{"formula": "zinc-blende gallium arsenide", "sg": "F-43m, No. 216", "case": "Sn dopant on a Ga site complexed with an O dopant on an As site, q = 0", "xc": "r²SCAN", "remark": "such values missed their lab check; one k-point can split like atoms by about 0.3 eV", "initial-state As 3d binding-energy shift from the perfect crystal (mean over 3 atoms 3.6 Å from the defect's centre) [eV]": -0.09, "initial-state As 3d binding-energy shift from the perfect crystal (mean over 5 atoms 3.9 Å from the defect's centre) [eV]": 0.08, "initial-state As 3d binding-energy shift from the perfect crystal (mean over 3 atoms 4.6 Å from the defect's centre) [eV]": -0.02}